Computed values

| formula | symmetry | system | method | remark | result |
|---|---|---|---|---|---|
| V₂NbTaO₁₀ | P1 | - | PBEsol0 | doubtful: it includes the strain energy of another functional's geometry | excess enthalpy over a mechanical mixture of Cm NbVO₅ and Cm TaVO₅ 1.934 meV atom⁻¹ |
| Zr₂CN | R3̄m | (101̄0) surface plane, 3.8 Å slab | DFT (PBE) | - | DOS near EF (about ±0.2 eV) 0.330 states/eV per atom |
| TiCoGe2Si2 | R3m | neutral Ti interstitial, 24-atom cell, from the pure elements | MS2 | doubtful: it includes the strain energy of another functional's geometry | energy of formation 0.27 eV |
| SnGeSe₂ | Pmc2₁ | two-dimensional (2D) nanosheet, 1-layer | HSE06@PBE | - | calculated band gap 1.56 eV |
| Ni₄Fe | I4/m | neutral V_Ni, 30-atom host supercell | DFT (PBE) | - | average outward displacement of the defect's nearest neighbors -0.027 angstrom; largest atomic shift in the host crystal 0.074 angstrom |
| Hf₃SSe₃Te₂ | Cm | - | PBE+D3(BJ) | - | E_form -1.21 eV/atom |
| Ni₂RuSi₆ | I4/mmm | - | DFT (PBE) | without LO-TO splitting | highest-frequency Γ mode without LO–TO splitting 388 1/cm |
| AlBNSb | P3m1 | - | DFT (PBEsol) | - | DOS near EF (about ±0.2 eV) 0.106 states/eV per atom |
| SiSn | Imm2 | - | r2SCAN meta-GGA | - | cell length a 4.210 angstrom; unit cell dimension b 4.256 angstrom; cell length c 18.10 angstrom; density 4.508 g/cc; mean NN distance 2.547 angstrom; shortest distance between non-H atoms 2.448 angstrom |
| CuAl | P4/mmm | neutral V_Cu, 32-atom host supercell | r2SCAN meta-GGA | - | DOS near EF (about ±0.4 eV) 0.268 states/eV per atom |
| GeSi₂N₄ | P2₁/m | (0 0 1) surface plane, 13.6 Å slab | DFT (PBE) | - | conduction band minimum below the vacuum level 4.41 eV |
| FeZr₂ | I4/mcm | (1 0 1) surface plane, 10.4 Å slab | DFT-LDA | - | work function 4.01 eV |